Calculated properties

hydroxylated α-cristobalite SiO2(101) (single silanols, 4.9 OH/nm²), C atom (in C6H17N3Zr; bonded to 3 H and N; one of 5 alike) of the adsorbed product of the step O-Zr(NMe2)3* + H → O-Zr(NMe2)2(NMeCH2)* + H2 (earlier: Zr(NMe2)4 binds at O-H and loses NMe2 as HNMe2), at a coverage of 0.61/nm²
functional: r2SCAN ΔSCF on r2SCAN+rVV10 geometries
remark: its lab check passed, but had no case like this; the product may have lower forms
BE(C 1s) relative to E_vac of the surface prior to adsorption (single-line experimental calibration): 290.76 eV